Simulation summary

Q: What does r2SCAN-D4//rev-vdW-DF2 give for solid Y(hfac)3(C4H6N2)2 (C4H6N2 has SMILES Cn1ccnc1) (molecular crystal, space group C2/c, 2 formula units per primitive cell, hypothetical packing copied from the Dy analogue, an ordered model of a disordered crystal) (remark: the same calculation in rev-vdW-DF2 missed its lab check on differences between like compounds; melting and decomposition are ignored; this method overstates metal-organics' vapor pressures, on average over tenfold; a very soft mode may overstate the entropy and pressure)?
A: The log10(p$_{vap}$/Pa) at 25 °C is -3.9, the log10(p$_{vap}$/Pa) at 75 °C is -0.1, the log10(p$_{vap}$/Pa) at 125 °C is 2.8, the log10(p$_{vap}$/Pa) at 175 °C is 5.0 and the T$_{subl}$ at p$_{sat}$ = 1 Torr is 385 K.

Task: estimate the r2SCAN+rVV10//rev-vdW-DF2 result for solid Ti(C15H39N4Si3)(NHtBu) (C15H39N4Si3 has SMILES C[Si](C)(C)[N-]CCN(CC[N-][Si](C)(C)C)CC[N-][Si](C)(C)C) (molecular crystal, space group Cc, 2 formula units per primitive cell, hypothetical packing copied from the Zr analogue, an ordered model of a disordered crystal) (remark: the same calculation in rev-vdW-DF2 missed its lab check on differences between like compounds; melting and decomposition are ignored).
Answer: log10(p$_{vap}$/Pa) at 25 °C -6.4, log10(p$_{vap}$/Pa) at 150 °C 0.6, log10(p$_{vap}$/Pa) at 200 °C 2.3, log10(p$_{vap}$/Pa) at 250 °C 3.7 and T$_{subl}$ at p$_{sat}$ = 1 Torr 466 K

Q: What does rev-vdW-DF2 give for solid Pt(C8H8NO)2 (C8H8NO has SMILES CC([O-])=Cc1ccccn1) (molecular crystal, space group P21/c, 2 formula units per primitive cell, hypothetical packing copied from the Pd analogue) (remark: this method missed its lab check on differences between like compounds; melting and decomposition are ignored; this method overstates metal-organics' vapor pressures, on average over tenfold; this functional's sublimation energies depend on the pseudopotentials)?
A: The log10(p$_{vap}$/Pa) at 25 °C is -7.8, the log10(p$_{vap}$/Pa) at 175 °C is 0.8, the log10(p$_{vap}$/Pa) at 225 °C is 2.4, the log10(p$_{vap}$/Pa) at 275 °C is 3.8 and the T$_{subl}$ at p$_{sat}$ = 1 Torr is 488 K.

Task: estimate the r2SCAN+rVV10//rev-vdW-DF2 result for solid CdBr2 (layered structure, space group P63mc, 2 formula units per primitive cell) (remark: the same calculation in rev-vdW-DF2 missed its lab check on differences between like compounds; melting and decomposition are ignored).
Answer: log10(p$_{vap}$/Pa) at 25 °C -17.1, log10(p$_{vap}$/Pa) at 350 °C -1.1, log10(p$_{vap}$/Pa) at 400 °C -0.1, log10(p$_{vap}$/Pa) at 450 °C 0.9 and T$_{subl}$ at p$_{sat}$ = 1 Torr 806 K